Calculated properties

With PBEsol on HSE06 geometries, we obtain for a carbon vacancy (V_C) in 4H-silicon carbide (4H polytype, charge +1, spin 1/2, on the quasi-cubic site of C, about Cs symmetry, nucleus: Si with 3 C at 1.86 to 1.91 Å, 3.04 Å from the atom with the most spin) a ∫(ρ↑ − ρ↓) dV over the atom's Voronoi cell of 0.126 electrons.
Calculations on copper substituting for aluminum (Cu_Al) in zinc-blende aluminum arsenide [F-43m] with r²SCAN with HSE06 band edges + a polaron self-interaction correction (remark: less sure for a partly filled d or f shell; this method missed its lab check) yield a trap level E_t − E_v (2-/-) of 1.44 eV and a trap depth E_c − E_t (2-/-) of 0.65 eV.
With r²SCAN on HSE06 geometries, we obtain for Al on Si's site next to interstitial Fe in diamond cubic Si [Fd-3m] (charge +1, spin 2, about Cs symmetry, nucleus: Si with 4 Si at 2.36 to 2.40 Å and 1 Fe at 2.90 Å, 2.9 Å from the atom with the most spin, mean of 2 alike) a ∫(ρ↑ − ρ↓) dV over the atom's Voronoi cell of 0.002 electrons.
Calculations on layered hexagonal (held flat) AlN with Mg on 16.7% of the cation sites and Ta on 8.33% of the cation sites (clamped to the wurtzite phase's (0001) plane at +3% biaxial strain, one quasi-random Al36Mg8Ta4N48 cell) with r²SCAN+rVV10 yield a CN_eff(Al) of 4.2, a mean Al bond length of 1.909 Å, a CN_eff(Mg) of 4.6, a mean Mg bond length of 2.037 Å, a CN_eff(Ta) of 4.5 and a mean Ta bond length of 1.980 Å.